DFT results

GGA-PBEsol run on alpha-aluminum oxide (space group R-3c), Ta_i defect, in the most stable geometry along its diffusion pathway (remark: a rival form or path lies close; the supercell may bias an open shell's anisotropy; not checked against measurements) finished: lowest principal value of the elastic dipole tensor for q = +2, EF = E_VBM (positive = expansive) = 27.8 eV, elastic dipole tensor, middle principal component, q = +2, EF at VBM, positive if the defect expands the lattice = 31.0 eV, maximum eigenvalue of the elastic dipole tensor Pij for q = +2 and EF = E_VBM (positive = expansive) = 46.2 eV